Calculated properties

1. m-zirconium dioxide, Cd-for-Zr substitution, total magnetization (μB): 1 for q = +1, 0 for q = 0: HISS (remark: the same atoms are lower as another defect; such values missed their lab check) full width at half maximum of the emission band at 0 K for electron capture at charge +1 0.59 eV
2. α-quartz germania, Si-for-Ge substitution next to an Y-for-Ge substitution, charge -1, C1 symmetry, local vibrational mode: the highest of 7, mainly a stretch of O-Si: r2SCAN (remark: its lab check passed, but had no case like this; the structure may be metastable in r2SCAN) harmonic frequency ω 1052 1/cm, harmonic wavenumber for ²⁸Si → ³⁰Si isotopic substitution at the Si atom of the defect 1040 1/cm, harmonic wavenumber after ¹⁶O → ¹⁸O isotopic substitution of one oxygen atom 1.58 Å from the defect's silicon 1024 1/cm
3. diamond (carbon), Be substitutional next to a Mg substitutional, charge -1, spin 1/2, about Cs symmetry, nucleus: C with 3 C at 1.49 to 1.50 Å and 1 Mg at 2.01 Å, with the most spin: HSE06 ¹³C hyperfine A-tensor eigenvalue closest to zero 69.8 MHz, principal ¹³C hyperfine coupling constant of intermediate magnitude 70.5 MHz, ¹³C hyperfine principal value Azz (largest in magnitude) 238 MHz, core polarisation term of the ¹³C isotropic HFCC -64.9 MHz
4. RuO₂ (ruthenium(IV) oxide) (P4₂/mnm, No. 136), P interstitial migration: r2SCAN (remark: not checked against measurements; run without spin, though r2SCAN would give the crystal moments; a lower path may have been missed) classical energy barrier to three-dimensional migration (no ZPE) 1.78 eV, ZPE-corrected migration barrier for 3D diffusion 1.74 eV
5. beta-gallium(III) oxide (C2/m, No. 12), C-for-O substitution next to a S-for-O substitution, charge +1, spin 1/2, on the O site with 3 Ga at a mean 1.91 Å and the O site with 3 Ga at a mean 1.91 Å, about C1 symmetry, nucleus: S with 1 C at 1.75 Å and 2 Ga at 2.23 to 2.35 Å, part of the defect, 1.75 Å from the atom with the most spin: HSE06 (remark: this charge is never the stable one; the isotropic part lacks core polarization) isotropic ³³S hyperfine constant -1.41 MHz, b(³³S) [A∥ = a + 2b] 11.2 MHz
6. HfO₂ (hafnia) (Pca2₁, No. 29), La-for-Hf substitution next to the H interstitial, charge 0, C1 symmetry, local vibrational mode: the highest of 2, mainly a stretch of O-H: r2SCAN (remark: the neighbours' giving way would lower it by roughly 1%) anharmonic fundamental frequency in the independent-mode approximation 3395 1/cm, anharmonic first-overtone frequency 6595 1/cm, ν_anh(0→1) with D replacing H 2506 1/cm, hydrogen-to-deuterium ratio of anharmonic vibrational wavenumbers 1.355, percentage change in wavenumber from harmonic to anharmonic -5.2 %
7. one Sc atom on free-standing single-layer h-BN with an SW (55-77) defect, adatom binding site reached from the lower side: r2SCAN+rVV10 Bader charge of Sc 0.99 e, Hirshfeld magnetic moment of Sc 0.85 μB, total spin magnetic moment 1 μB, closest Sc–N distance 2.21 Å, closest Sc–B distance 2.25 Å
8. Si dopant in an asymmetrical Σ9 [11̄0] (111)/(1̄1̄5) tilt grain boundary of FCC Cu, areal solute density 1/1.00 nm⁻²: r2SCAN (remark: this method missed its lab check) segregation energy at the most stable site, relative to a substitutional site in bulk Cu (negative = favorable segregation) -0.22 eV
9. Si₂Cl₆ on Ni/Si-terminated NiSi(111) with 1.3 iPr-amd nm⁻² preadsorbed, 1.54 nm² cell, iPr-amd: N,N'-diisopropylacetamidinate: rev-vdW-DF2 (remark: this method missed its lab check on clean surfaces) energy of adsorption (negative = exothermic) -0.62 eV
10. Nb₄N₃ (I4/mmm, No. 139), solute Si atoms, rich limits from the elemental reference phases or the onset of spontaneous vacancy formation, neglecting secondary compound phases: r2SCAN (remark: this method missed its lab check) Nb-rich equilibrium activation enthalpy of diffusion via V_Nb, with its most stable site as the zero of energy 4.75 eV, equilibrium activation energy Q for diffusion via Nb vacancies in the N-rich limit, measured from its lowest-energy site 3.02 eV
11. reaction Hf(N(CH3)2)* → Hf(CH3NCH2)* + H* on Si-terminated HfSi(210) (axes b < c < a): r2SCAN+rVV10//rev-vdW-DF2 (remark: the same calculation in rev-vdW-DF2 missed its lab check; the barrier may be too low, as DFT didn't follow the whole path) activation energy (Ea) relative to the adsorbed reactant state 0.90 eV
12. elementary step Pt(cod)(ads) + O(ads) → Pt(ads) + cyclo[CH(O)CH₂CH₂CHCHCH₂CH₂CH](ads) on Pt(111), cod: 1,5-cyclooctadiene: optB88-vdW//rev-vdW-DF2 (remark: the same calculation in rev-vdW-DF2 missed its lab check; the saddle is only one stage's, and another may be higher; DFT didn't follow the whole path) ΔE‡ from the separately adsorbed reactants 2.54 eV